When Pd2Ga (P6/mmm) is calculated with r2SCAN, the calculated density is 10.21 g cm⁻³, the formation energy with respect to competing phases is 443 meV atom⁻¹, the crystal binding energy relative to isolated atoms is 3.88 eV per atom and the total DOS at the Fermi energy is 0.55 per eV per atom.
When CoMnO3 (R-3) (gap: own, wavelength: 589, thickness: 500) is calculated with r2SCAN+U with independent particles and r2SCAN+U's gap, where absorption reaches 1 per μm (remark: by direct transitions alone, 0.03 eV above the indirect gap), the absorption onset (α = 1 μm⁻¹) is 1.54 eV.
We ran r2SCAN on sodium orthosilicate (#70) and found that its net magnetic moment μ is 0.00 μ_B/atom.
When AlAsO3 (P21/c) is calculated with r2SCAN+rVV10, the net magnetic moment μ is 0.00 μ_B/atom.